First-principles data

## orthorhombic dicalcium germanide, n-type conduction
r2SCAN + spin-orbit coupling results
remark: The undoped crystal's own electrons and holes change the coefficient by 10 μV/K or more up to 10¹⁸ per cm³ at 600 K and up to 10¹⁹ at 900 K, and the second set's often at heavier doping and lower temperature too. Those values hang on the gap, and on giving electrons and holes the same relaxation time. r2SCAN usually makes a gap too narrow. HSE06 gives these bands a gap of 0.74 eV
Seebeck coefficient (1e+18 cm⁻³ doping, 300 K): -375 μV/K
Seebeck coefficient (1e+19 cm⁻³ doping, 300 K): -188 μV/K
Seebeck coefficient (1e+20 cm⁻³ doping, 300 K): -79 μV/K
Seebeck coefficient (1e+21 cm⁻³ doping, 300 K): -38 μV/K

## mercury(II) iodide nitrate (space group Pnma), n-type conduction
HSE06 + spin-orbit coupling results
Seebeck coefficient (1e+18 cm⁻³ doping, 300 K): -592 μV/K
Seebeck coefficient (1e+19 cm⁻³ doping, 300 K): -396 μV/K
Seebeck coefficient (1e+20 cm⁻³ doping, 300 K): -209 μV/K
Seebeck coefficient (1e+21 cm⁻³ doping, 300 K): -53 μV/K

## Sr4BiSbO (space group I4mm), holes
HSE06 + spin-orbit coupling results
Seebeck coefficient (1e+18 cm⁻³ doping, 300 K): 386 μV/K
Seebeck coefficient (1e+19 cm⁻³ doping, 300 K): 203 μV/K
Seebeck coefficient (1e+20 cm⁻³ doping, 300 K): 80 μV/K
Seebeck coefficient (1e+21 cm⁻³ doping, 300 K): 20 μV/K

## BaHfV2O8 (space group P-3m1), holes
r2SCAN + spin-orbit coupling results
Seebeck coefficient (1e+18 cm⁻³ doping, 300 K): 639 μV/K
Seebeck coefficient (1e+19 cm⁻³ doping, 300 K): 441 μV/K
Seebeck coefficient (1e+20 cm⁻³ doping, 300 K): 244 μV/K
Seebeck coefficient (1e+21 cm⁻³ doping, 300 K): 88 μV/K